Calculated properties

| crystal | space group | theory | bulk modulus B0 [GPa] |
|---|---|---|---|
| indium aluminum nitride In4AlN5 | #119 | MACE-MPA-0+D3(BJ) (machine-learned potential) | 135 |